Computed values

1. Bi₃SbS₆ in P2₁/m: DD-r2SCANH with spin-orbit coupling smallest vertical gap relative to the band gap E_g, both from DD-r2SCANH 0.08 eV
2. PON9 in P21/c: DD-r2SCANH smallest vertical gap relative to the band gap E_g, both from DD-r2SCANH 0.03 eV
3. P4S5 in P21/m: DD-r2SCANH smallest vertical gap relative to the band gap E_g, both from DD-r2SCANH 0.00 eV
4. Al₂TeSe₂ in I4₁md: DD-r2SCANH with spin-orbit coupling smallest vertical gap relative to the band gap E_g, both from DD-r2SCANH 0.09 eV